Computed values

1. Gd2CuO4 (gadolinium copper oxide) [#64]: r²SCAN mean on site force constant (Gd) 227 N/m, mean on site force constant (Cu) 203 N/m, mean on site force constant (O) 160 N/m
2. Y3Ge5 [#43]: r²SCAN mean on site force constant (Y) 111 N/m, mean on site force constant (Ge) 100 N/m
3. Y6RuO12 [#148]: r²SCAN mean on site force constant (Y) 221 N/m, mean on site force constant (Ru) 527 N/m, mean on site force constant (O) 171 N/m
4. AgIn2AsTe2 [#119]: r2SCAN+rVV10 mean on site force constant (Ag) 56 N/m, mean on site force constant (In) 118 N/m, mean on site force constant (As) 141 N/m, mean on site force constant (Te) 111 N/m
5. Sr2ScSbO6 [P21/c]: r²SCAN mean on site force constant (Sr) 105 N/m, mean on site force constant (Sc) 267 N/m, mean on site force constant (Sb) 616 N/m, mean on site force constant (O) 192 N/m
6. Ac3O4I [P4/mmm]: r²SCAN mean on site force constant (Ac) 202 N/m, mean on site force constant (O) 123 N/m, mean on site force constant (I) 26 N/m
7. L12 Zr3Al: r²SCAN mean on site force constant (Zr) 121 N/m, mean on site force constant (Al) 97 N/m
8. HfTiSi2O8 [#119]: r²SCAN mean on site force constant (Hf) 410 N/m, mean on site force constant (Ti) 277 N/m, mean on site force constant (Si) 732 N/m, mean on site force constant (O) 322 N/m